[ωB97M-V//r²SCAN+rVV10] amorphous SiO₂ with 4.1 OH/nm², reaction O-H* + Si(NCO)4 → O-Si(NCO)3* + HNCO, A = 1.45 nm² per cell (remark: r2SCAN+rVV10 missed its lab check on barriers; one patch of a glass that a learned potential made; the slab has a lower form): transition-state energy (relative to the separated reactants) = 0.37 eV